Computed values

* W-decorated Σ19 (331)[1-10] symmetric tilt GB in face-centred cubic Cu, solute coverage of 0.9 nm⁻²: RPBE (remark: the same calculation in r2SCAN missed its lab check) minimum segregation energy over all sites, relative to the most stable bulk Cu site (negative if bound) -0.27 eV